Calculated properties

SevenNet-0+D3(BJ) (machine-learned potential) gives GaAl3As2P2 in Pm, no. 6 (-3% uniaxial deformation along [010]) an E_strain of 5.229 meV/atom and an axial stress under uniaxial loading (tensile positive) of -2.548 GPa. PET-OMat-S (machine-learned potential) predicts that Fe5Pt4Ni in P4/mmm (+1.5% uniaxial strain along [001]) has an E_strain of 2.011 meV/atom and an axial stress under uniaxial loading (tensile positive) of 3.315 GPa. r2SCAN meta-GGA predicts that Ba3SrMg4 in P4/mmm, no. 123 (-1.5% uniaxial deformation along [001]) (remark: doubtful) has an E_strain of 0.275 meV/atom. PET-OMat-S (machine-learned potential) predicts that CsLaS2 in R-3m, no. 166 (biaxial ε_∥ = +0.8%, (11-20) plane) has an E_strain of 0.970 meV/atom and an average of the two in-plane principal stresses (tension taken as positive) of 0.574 GPa. MACE-MPA-0 (machine-learned potential) predicts that SiGe7 in P-4m2, no. 115 (+3% strain along [001], no Poisson relaxation) has an E_strain of 7.164 meV/atom and an axial stress under uniaxial loading (tensile positive) of 3.208 GPa. DFT (PBEsol) gives ZnTl3AsSe4 in P1, no. 1 (biaxial ε_∥ = -0.5%, (001) plane) an E_strain of 0.258 meV/atom and an average of the two in-plane principal stresses (tension taken as positive) of -0.261 GPa. MACE-MPA-0 (machine-learned potential) predicts that TiV3O8 in Pm, no. 6 (applied [100]–[010] shear of +3.6%) has an E_strain of 1.253 meV/atom and a shearing stress of 0.660 GPa. PET-MAD-S 1.6 (machine-learned potential) gives LaCo2B2 in I4/mmm, no. 139 (+3% uniaxial deformation along [001]) an E_strain of 6.635 meV/atom and an axial stress under uniaxial loading (tensile positive) of 5.296 GPa. MACE-MPA-0 (machine-learned potential) gives TiFe2Ga in Fm-3m, no. 225 (biaxial ε_∥ = -1.5%, (001) plane) an E_strain of 4.270 meV/atom and an average of the two in-plane principal stresses (tension taken as positive) of -3.617 GPa. DFT (PBEsol) predicts that HfSiO4 in I41/amd (+1% biaxial strain in the (001) plane, other dimensions held) has an E_strain of 2.993 meV/atom and an average of the two in-plane principal stresses (tension taken as positive) of 4.696 GPa. r2SCAN meta-GGA predicts that hexaindium heptasulfide (In6S7) in P21/m, no. 11 ((010) plane strained biaxially by -2.25%, remaining dimensions unchanged) has an E_strain of 8.403 meV/atom and an average of the two in-plane principal stresses (tension taken as positive) of -2.595 GPa. PET-OMat-S+D3(BJ) (machine-learned potential) gives CsAlAsH in P3m1 (+2.4% biaxial strain in the (0001) plane) an E_strain of 6.669 meV/atom and an average of the two in-plane principal stresses (tension taken as positive) of 1.768 GPa. PET-OMat-S (machine-learned potential) predicts that Ti5Te4 in I4/m (-0.8% biaxial strain in the (100) plane) has an E_strain of 0.861 meV/atom and an average of the two in-plane principal stresses (tension taken as positive) of -0.774 GPa. PET-MAD-S 1.6 (machine-learned potential) gives Sc3CoGa3Ge2 in P-62m, no. 189 (+0.75% uniaxial deformation along [1-100]) an E_strain of 0.365 meV/atom and an axial stress under uniaxial loading (tensile positive) of 1.014 GPa. r2SCAN+D3(BJ) predicts that carbon dioxide-III (biaxial ε_∥ = +2.25%, (010) plane) has an E_strain of 0.761 meV/atom and an average of the two in-plane principal stresses (tension taken as positive) of 0.369 GPa. DFT (PBEsol) predicts that PbTi3O7 in P21/m, no. 11 (+3% uniaxial deformation along [010]) has an E_strain of 7.037 meV/atom and an axial stress under uniaxial loading (tensile positive) of 6.329 GPa. MACE-MPA-0 (machine-learned potential) predicts that Rb2Al2PbSn in P4mm, no. 99 (applied [110]–[001] shear of +4.5%) has an E_strain of 1.993 meV/atom and a shearing stress of 0.422 GPa. r2SCAN meta-GGA predicts that InGaMgO4 in R3m, no. 160 (biaxial ε_∥ = -0.8%, (0001) plane) has an E_strain of 1.362 meV/atom and an average of the two in-plane principal stresses (tension taken as positive) of -2.475 GPa. r2SCAN+SOC predicts that Pb3Sn3S4Se2 in P3m1 (-3% uniaxial strain along [11-20]) (remark: doubtful: the cells may differ in a second way, such as a distortion that only some of them made, so their differences needn't come from the stated change) has an E_strain of 3.029 meV/atom. CHGNet 0.3.0 (machine-learned potential) gives Nb3MoN4 in P-6m2, no. 187 (biaxial ε_∥ = +0.5%, (0001) plane) an E_strain of 0.359 meV/atom and an average of the two in-plane principal stresses (tension taken as positive) of 0.999 GPa. r2SCAN+rVV10 gives Mg2CdGeS4 in Cm, no. 8 (biaxial ε_∥ = +3%, (001) plane) an E_strain of 15.29 meV/atom and an average of the two in-plane principal stresses (tension taken as positive) of 4.101 GPa. SevenNet-l3i5 (machine-learned potential) predicts that MoRu6 in C2/m, no. 12 ((001) plane strained biaxially by -2.4%, remaining dimensions unchanged) has an E_strain of 39.61 meV/atom and an average of the two in-plane principal stresses (tension taken as positive) of -20.19 GPa. DFT (PBEsol) gives Pt8SeS7 in P1 (+1.6% uniaxial strain along [010]) an E_strain of 1.644 meV/atom and an axial stress under uniaxial loading (tensile positive) of 1.969 GPa. PET-OMat-S (machine-learned potential) predicts that Ba2ZnO3 in Immm (-1% uniaxial strain along [100]) has an E_strain of 0.512 meV/atom and an axial stress under uniaxial loading (tensile positive) of -0.898 GPa. PET-OMAD-S (machine-learned potential) predicts that SrCaCu4O4 in I-4m2, no. 119 (applied [100]–[001] shear of +6.75%) has an E_strain of 4.423 meV/atom and a shearing stress of 1.840 GPa. SevenNet-l3i5 (machine-learned potential) gives Pt3In2 in P63/mmc, no. 194 (applied [0001]–[11-20] shear of +3.6%) an E_strain of 2.075 meV/atom and a shearing stress of 0.945 GPa. r2SCAN meta-GGA gives SrMgSi in Pnma, no. 62 (-2% uniaxial deformation along [100]) an E_strain of 3.275 meV/atom and an axial stress under uniaxial loading (tensile positive) of -2.042 GPa. DFT (PBEsol) predicts that Y2Au3Si in Pmm2, no. 25 (biaxial ε_∥ = +1.5%, (100) plane) (remark: doubtful) has an E_strain of 7.366 meV/atom. DFT (PBEsol) gives spinel ZnGa2O4 in Fd-3m (+1.5% biaxial strain in the (001) plane, other dimensions held) an E_strain of 5.320 meV/atom and an average of the two in-plane principal stresses (tension taken as positive) of 5.694 GPa. SevenNet-0 (machine-learned potential) predicts that Cu2SiSe4 in I-42m (+1.6% biaxial strain in the (110) plane) has an E_strain of 2.062 meV/atom and an average of the two in-plane principal stresses (tension taken as positive) of 0.878 GPa. rigid-ion Morse (force field) predicts that BaMg2Si2O7 in C2/c, no. 15 (-2% uniaxial deformation along [100]) has an E_strain of 1.101 meV/atom and an axial stress under uniaxial loading (tensile positive) of -1.327 GPa. CHGNet 0.3.0 (machine-learned potential) gives NpRh2Ge2 in I4/mmm (+1.5% biaxial strain in the (110) plane) an E_strain of 3.387 meV/atom and an average of the two in-plane principal stresses (tension taken as positive) of 1.891 GPa.